DFT results

* ordered AlP0.375As0.625 (space group Pm), neutral arsenic-site vacancy (site 2 of 5), 32-atom host supercell: PBEsol+D3(BJ) (remark: doubtful) net spin moment of the cell 0.478 μB, largest spin moment on one atom 0.032 μB